Simulation summary

Task: estimate the r²SCAN+rVV10 result for the reaction La-O + CH3OH → La-OCH3 + H-O of one molecule with one La-O bond in amorphous La2Si2O7 network (at one 2.74 Å bond picked as typical, with the attacked La bonded to 7 O, and the leaving O to 4 La at angles of 94°, 105° and 133° to the bond, in the product) (remark: a learned potential made the glass; other bonds change too).
Answer: La(attacked)–O(leaving) distance 4.65 Å, r(La_attacked–O_molecule) 2.40 Å, r(O_mol···H_transferred) 3.54 Å and r(leaving O···transferred H) 0.99 Å